Simulation summary

Compound & Method & Remark & Result \\
\hline
reaction of Al(C$_2$H$_5$)$_2$F with HF to form Al(C$_2$H$_5$)F$_2$ and C$_2$H$_6$ in the gas phase & PW6B95-D3(BJ)//ωB97X-D3(BJ) & the same calculation in ωB97M-V missed its lab check on activation energies & enthalpy of the singlet transition state relative to the separated reactants at 298 K -25.4 kJ/mol \\
homogeneous gas-phase addition reaction Mo((CH$_3$)$_3$CN)2(N(CH$_3$)$_2$)2 + N$_2$H$_4$ → Mo((CH$_3$)$_3$CNH)((CH$_3$)$_3$CN)(N(CH$_3$)$_2$)2(NH$_2$NH) & ωB97M-V//ωB97X-D3(BJ) & not checked against measurements & enthalpy of the singlet transition state relative to the separated reactants at 298 K 98.4 kJ/mol \\
the gas-phase abstraction Ni(EtCp)2 + F → Ni(cyclo[C(CHCH3)CHCHCHCH])(EtCp) + HF & PBE0-D3(BJ)//ωB97X-D3(BJ) & the same calculation in ωB97M-V missed its lab check on activation energies & Δ‡H at 298 K (doublet PES, referenced to separated reactants) -180.6 kJ/mol \\
the gas-phase protolysis Ga(CH3)3 + PH3 → Ga(CH3)2(PH2) + CH4 & ωB97M-V//ωB97X-D3(BJ) & this method missed its lab check on activation energies & enthalpy of the singlet transition state relative to the separated reactants at 298 K 113.8 kJ/mol \\